Simulation summary

Within r²SCAN, hexagonal close-packed Zr (biaxial ε_∥ = -1.2%, (0001) plane) (remark: without LO-TO splitting) is found to have a highest phonon wavenumber at q = 0 (without LO–TO splitting) of 149 cm-1.
Within GGA-PBEsol, K5SrCaP3 [I-4m2] (remark: doubtful: it includes the strain energy of another functional's geometry) is found to have an E_form of -0.5 eV atom⁻¹.
SrTlV2F11 [I4/m] was studied in PBE+U, where its unit-cell parameter a equals 7.891 Å and its c lattice constant equals 14.39 Å.
Within GGA-PBEsol, Al2NP [P3m1] is found to have an E_form of -0.7 eV atom⁻¹.
KLaHfNbO6 [F-43m] (at 2.5 GPa) was studied in GGA-PBEsol, where its average volume per atom equals 13 Å³ per atom.
Within GGA-PBE, NbVCSn [Pmm2] (at a pressure of 10 GPa) is found to have a density of electronic states g(E) within roughly 0.2 eV on either side of the Fermi level of 0.592 states/eV per atom.
A 2D sheet of VWSe4 (with the lattice vectors of MoWSe4) was studied in WC (remark: doubtful), where its vacuum work function equals 5.4 eV.
In3GaSe4 [P3m1] (biaxial ε_∥ = +2%, (0001) plane) was studied in PBE+D3(BJ) (remark: doubtful: the gap is so narrow that the bands may be crossed or inverted), where its calculated E_gap equals 0.1 eV.